DFT results

Calculations on a neutral potassium interstitial (K$_{\mathrm{i}}$) in TiNaKF$_{6}$ (No. 149) (27 atoms/cell) with r²SCAN yield a net spin moment of the cell of 1 μB and a largest spin moment on one atom of 0.270 μB.
With PBEsol+SOC, we obtain for Au substituting for Mg in MgLa2GeO6 (R-3) (1 in 7) a net spin moment of the cell of 0.953 μB, a largest spin moment on one atom of 0.464 μB and a largest orbital moment on one atom, in size of 0.307 μB.
Calculations on antimony incorporated on the iron sublattice (SbFe) in AlFeCo$_{2}$ (No. 225) (1 out of 8) with HSE06 yield a net spin moment of the cell of 37.15 μB and a largest spin moment on one atom of 3.199 μB.
Calculations on molybdenum incorporated on the manganese sublattice (MoMn) in AlRuMnTi (No. 216) (1 out of 8) with r²SCAN (remark: doubtful) yield a net spin moment of the cell of 22.56 μB.
Calculations on a neutral phosphorus vacancy (VP) (site 3 of 4) in AlGa$_{5}$P$_{6}$ (No. 25) (24 atoms/cell) with GGA-PBEsol (remark: doubtful) yield a net spin moment of the cell of 0.222 μB and a largest spin moment on one atom of 0.025 μB.
With GGA-PBEsol, we obtain for rhodium incorporated on the zinc sublattice (RhZn) in wurtzite-derived ZnSiN$_{2}$ (1 out of 8) a net spin moment of the cell of 3 μB and a largest spin moment on one atom of 1.588 μB.
Calculations on copper incorporated on the zinc sublattice (CuZn) (site 3 of 4) in Zn$_{2}$MgO$_{3}$ (No. 38) (1 out of 8) with LDA yield a net spin moment of the cell of 0.998 μB and a largest spin moment on one atom of 0.542 μB.
Calculations on palladium incorporated on the molybdenum sublattice (PdMo) in 2H-MoSe$_{2}$ (1 out of 8) with mBEEF (remark: doubtful) yield a net spin moment of the cell of 0.375 μB and a largest spin moment on one atom of 0.534 μB.
Calculations on vanadium incorporated on the chromium sublattice in ZnAgCr$_{4}$S$_{8}$ (No. 216) (dopant: V, 12.5%) with HSE06 yield a net spin moment of the cell of 21.5 μB and a largest spin moment on one atom of 2.921 μB.
With r²SCAN, we obtain for a neutral magnesium vacancy (VMg) (next to 1 S and 3 Se) in Zn$_{4}$Mg$_{3}$S$_{2}$Se$_{5}$ (No. 160) (42 atoms/cell) (remark: doubtful: the moment doesn't fit the electron count, so bands are partly filled on this k-mesh) a net spin moment of the cell of 1.886 μB and a largest spin moment on one atom of 0.356 μB.
Calculations on bismuth incorporated on the calcium sublattice (BiCa) in cubic CaF$_{2}$ (1 out of 8) with LDA yield a net spin moment of the cell of 1 μB and a largest spin moment on one atom of 0.309 μB.
Calculations on S substituting for Br (site 1 of 2) in SbBrCl3 (P1) (1 in 6) with r²SCAN yield a net spin moment of the cell of 1 μB and a largest spin moment on one atom of 0.651 μB.
With GGA-PBEsol, we obtain for cadmium incorporated on the tantalum sublattice (CdTa) in 6H-Ta$_{2}$Ba$_{4}$O$_{9}$ (No. 176) (1 out of 4) a net spin moment of the cell of 3 μB and a largest spin moment on one atom of 0.560 μB.
Calculations on niobium incorporated on the zinc sublattice (NbZn) in wurtzite ZnTe (1 out of 18) with r²SCAN yield a net spin moment of the cell of 3 μB and a largest spin moment on one atom of 1.988 μB.
Calculations on a neutral boron vacancy (VB) (site 1 of 2) in Cd$_{3}$B$_{2}$O$_{6}$ (No. 2) (44 atoms/cell) with r²SCAN+D3(BJ) yield a net spin moment of the cell of 1 μB and a largest spin moment on one atom of 0.325 μB.
With PBEsol+SOC, we obtain for manganese incorporated on the indium sublattice (MnIn) in hexagonal InGdO$_{3}$ (1 out of 6) (remark: doubtful) a net spin moment of the cell of 45.73 μB, a largest spin moment on one atom of 6.740 μB and a largest orbital moment on one atom, in size of 0.018 μB.
With r²SCAN, we obtain for In substituting for Pb (site 3 of 3) in Pb3TiSn2O9 (P3m1) (1 in 6) (remark: doubtful: the moment doesn't fit the electron count, so bands are partly filled on this k-mesh) a net spin moment of the cell of 0.518 μB and a largest spin moment on one atom of 0.232 μB.
Calculations on bromine incorporated on the oxygen sublattice (BrO) (5-fold site) in FeLaO$_{3}$ (No. 62) (1 out of 24) with HISS (remark: doubtful) yield a net spin moment of the cell of 25 μB.
With LDA, we obtain for a neutral copper vacancy (VCu) in Al$_{4}$CuNi$_{2}$Co (No. 99) (32 atoms/cell) (remark: doubtful) a net spin moment of the cell of 1.307 μB.
With GAM, we obtain for calcium incorporated on the lanthanum sublattice (CaLa) (4-fold site) in NbLa$_{3}$O$_{7}$ (No. 63) (dopant: Ca, 16.7%) a net spin moment of the cell of 1 μB and a largest spin moment on one atom of 0.121 μB.
Calculations on antimony incorporated on the sulfur sublattice (SbS) (site 2 of 5) in Sn$_{2}$Hf$_{2}$S$_{5}$Se$_{3}$ (No. 6) (1 out of 10) with rVV10 (remark: doubtful) yield a net spin moment of the cell of 0.311 μB and a largest spin moment on one atom of 0.094 μB.
With r²SCAN+D3(BJ)-ATM, we obtain for germanium incorporated on the aluminum sublattice (GeAl) (next to 1 As and 3 P) in Al$_{2}$Ga$_{5}$P$_{4}$As$_{3}$ (No. 160) (1 out of 6) (remark: doubtful) a net spin moment of the cell of 0.250 μB and a largest spin moment on one atom of 0.039 μB.
With rVV10, we obtain for phosphorus incorporated on the germanium sublattice (PGe) in La$_{2}$GeI$_{2}$ (No. 166) (1 out of 7) (remark: doubtful) a net spin moment of the cell of 0.442 μB and a largest spin moment on one atom of 0.013 μB.
Calculations on a neutral cadmium vacancy (VCd) (site 2 of 2) in Hg$_{2}$Cd$_{2}$MgS$_{5}$ (No. 44) (30 atoms/cell) with GGA-PBEsol (remark: doubtful) yield a net spin moment of the cell of 0.414 μB and a largest spin moment on one atom of 0.064 μB.